At the r²SCAN level, epsilon-bismuth oxide in Pccn (-3.6% (001) biaxial strain, out-of-plane dimension fixed) shows an average nearest-neighbor distance of 2.119 Å, a minimum first-shell coordination distance d$_{min}$ of O of 2.104 Å and a longest O–neighbour distance in the first coordination sphere of 2.659 Å.
According to HSE12s, Hf3Pd2Al3 in P-62m (-2% uniaxial strain along [1-100]) has a DOS near E$_F$ (about ±0.2 eV) of 0.452 states/eV per atom, a total energy per atom referenced to zero strain of 2.580 meV/atom and a longitudinal stress in uniaxial tension (+) or compression (−) of -2.234 GPa.